DyAg3Ga2 (P6/mmm, no. 191) (keeping the DyCu3Ga2 lattice) was studied in PBEsol, where its theoretical energy band gap equals 0.00 eV.
Within r2SCAN, HgZn4Te5 (I-4m2, no. 119) (pressure: 2 GPa) is found to have a theoretical energy band gap of 1.29 eV.
Ru (Fm-3m, no. 225) was studied in HSE06, where its theoretical energy band gap equals 0.00 eV. In the lab, Ru (phase not stated) shows a band gap of 0 eV (a metal, no gap).
Within HISS+SOC, Sc4GaAs5 (Imm2, no. 44) (keeping the In4GaAs5 lattice) is found to have a theoretical energy band gap of 2.18 eV.